Relaxed structures from a DFT study of the aqueous cleavage of the Y-O bond of YF2(H2O)-OY(OH)2(H2O) (a cluster model of Y2O3) by HF2⁻; 3 further explicit waters

They can include metastable forms and fragments. Learned potentials proposed many of the starting structures.

The products' complex (4 F, 13 H, 8 O and 2 Y atoms, charge -1, singlet), relaxed in B3LYP-D4 in a continuum of water:
27
pbc="F F F"
O 1.332 0.022 -1.385
Y 1.563 -0.082 1.055
O -0.265 -1.378 1.073
O 0.065 1.843 0.726
O 1.682 0.384 3.157
Y -2.8 -0.181 -1.675
O 3.182 1.696 0.554
F -2.581 -0.434 -3.779
F -1.019 1.169 -1.576
F -4.313 -1.674 -1.409
F -4.127 1.486 -1.624
O -1.142 -1.952 -1.324
O 3.147 -1.535 0.771
O -2.549 -0.153 0.751
H 2.006 0.537 -1.854
H -0.286 -2.144 1.665
H -0.45 1.691 -0.108
H -0.595 1.951 1.427
H 2.81 2.56 0.314
H 3.855 1.512 -0.12
H -3.255 -0.59 1.25
H -0.399 -1.919 -1.945
H -0.732 -1.813 -0.408
H 2.232 0.961 3.701
H 3.867 -1.775 1.368
H -1.69 -0.631 0.998
H 0.462 0.448 -1.602
